[Boltzmann equation in r2SCAN, with S's mass set to 103.3] SnMgCu₂S₄ [I4̄2m, #121], temperature: 300, mass of: S, mass: 103.3: wave-like tunneling fraction of the lattice thermal conductivity at 300 K from the Boltzmann transport equation in r2SCAN with the mass of one element altered = 2.02 %, four-phonon scattering fraction for heat-carrying modes at 300 K from the Boltzmann transport equation with r2SCAN and an altered atomic mass for one element = 17.3 %, mean free path above which phonons carry half of the heat at 300 K (Boltzmann transport equation, r²SCAN, altered mass for one element) = 107.0 nm, a-axis lattice thermal conductivity κ_lat at 300 K with mass substitution on one element (r2SCAN, phonon BTE) = 5.86 W/mK, b-direction κph at 300 K from the Peierls–Boltzmann equation at the r²SCAN level, with one element assigned a different atomic mass = 5.86 W/mK, c-axis lattice thermal conductivity at 300 K from the Boltzmann transport equation in r2SCAN with the atomic mass of one element altered = 4.76 W/mK
[HSE06 with spin-orbit coupling where it matters] Ga₃PSe₃ [Pmn2₁, #31]: effective mass of electrons = 0.18 m0
[r2SCAN+rVV10] GaY₃S₆ [Cmc2₁, #36]: mean atomic volume = 22.6 Å^3/atom
[r2SCAN+U] Ca₂MnO₆H₆ [P2₁/c, #14]: G-modulus = 28 GPa, elastic modulus = 72 GPa
[DFT-r2SCAN] NaGeBO4 [I-4]: G-modulus = 50 GPa, elastic modulus = 129 GPa
[DFT-r2SCAN] Rh₆ZrGe₄ [P6̄m2, #187]: r2SCAN electron-phonon resistivity at 300 K in the lowest-resistivity direction, including any SOC correction = 34.15 μΩ cm
[r2SCAN+rVV10] BiTi₂Zr [P4₂/mmc, #131]: spectral width of the hyperbolic region = 0.00 eV, CIELAB chroma C*ab = 5, L* = 77.2, a* = 2, b* value = 5, lowest principal plasma energy = 2.35 eV
[r2SCAN+rVV10] Be₂Ho₂GeO₇ [P4̄2₁m, #113]: mean atomic volume = 10.7 Å^3/atom
[r2SCAN+rVV10] BiSbTe₂S [R3m, #160]: mean atomic volume = 30.9 Å^3/atom
[Ziman's formula (on r2SCAN's electron-phonon coupling, with PBEsol's spin-orbit correction)] Tl₂Pt [I4/mcm, #140]: relative increase in electron-phonon resistivity with temperature at 300 K in r²SCAN (spin-orbit correction included, if any) = 0.336 % per K
[HSE06 with independent particles] orthorhombic LaGaO3 [Pnma], wavelength: 589: linear absorption coefficient at a wavelength of 589 nm from HSE06 hybrid-functional bands = 0 per μm, ε∞ (HSE06-IPA) = 4.07, Abbe value based on the HSE06 electronic structure = 47.4
[vdW-DF-cx] FeTiSb [F4̄3m, #216]: D_calc = 7.34 g/cm3, decomposition energy (negative if stable) = 72 meV atom⁻¹, electronic DOS g(EF) = 1.13 per eV per atom
[r2SCAN+rVV10] GaZn₃LiS₅ [P1, #1]: net magnetic moment μ = 0.00 μB/atom
[r2SCAN+U] Li3Ti2V3O10 [P1]: E_f = -2.72 eV/atom
[r2SCAN+U] Ni₃Zn₃Sb₄O₁₆ [P2₁/c, #14] (remark: the magnetic order is undecided): net magnetic moment μ = 0.08 μB/atom
[Boltzmann equation in the hybrid HSE06] Ba3Sn2O7 [I4/mmm], temperature: 300: mean phonon thermal conductivity at 300 K from Boltzmann transport with the HSE06 hybrid functional = 4.75 W/mK, phonon thermal conductivity κph in the direction where it is lowest, from the Boltzmann equation with HSE06 at 300 K = 2.93 W/mK, κL,max/κL,min at 300 K (HSE06, BTE) = 1.93, mean relative phonon linewidth at 300 K (BTE, HSE06) = 2.57 %, proportion of lattice thermal conductivity due to interband phonon tunnelling at 300 K (Boltzmann transport, HSE06) = 6.48 %
[DFT-r2SCAN] Pd₅Se [C2/m, #12]: middle principal plasma frequency normalised by the highest = 0.97, solar absorptance αs (flat surface) = 36 %, visible light transmission (VLT) at 10 nm film thickness = 23 %, plasmonic quality factor −ε1/ε2 at 633 nm = 0.38, R at 633 nm = 63 %, polarised reflectance contrast ΔR at 633 nm = 4 points
[DFT-r2SCAN] Sm3Ga2Sn3 [Cmcm], (310) surface: surface energy = 0.94 J/m2
[r2SCAN+rVV10] Bi₂LaO₄Cl [P4/mmm, #123]: average sound velocity vm = 2.26 km s⁻¹, maximum speed of sound in any direction = 5.07 km s⁻¹, minimum acoustic velocity v_min over all propagation directions = 1.53 km s⁻¹, Zac (polycrystalline) = 30.9 MRayl, minimum lattice thermal conductivity at 300 K (Cahill model) = 0.64 W/mK
[r2SCANh] HfOS [P213]: calculated smallest direct gap = 4.72 eV, calculated Eg (with SOC) = 3.86 eV, D_calc = 8.24 g/cm3, decomposition energy (negative if stable) = -4 meV atom⁻¹
[r2SCAN+rVV10] GaEr₃S₆ [Cmc2₁, #36] (remark: 4f moments left out): net magnetic moment μ = 0.00 μB/atom
[DFT-r2SCAN] Hg₄SeS₃ [Pmn2₁, #31]: E_f = -0.22 eV/atom
[r2SCAN+rVV10] BiLaCaSrO₆ [P2₁, #4]: net magnetic moment μ = 0.00 μB/atom
[DFT-HSE06] ScVO2(SO3)2 [P21/c]: E_f = -2.03 eV/atom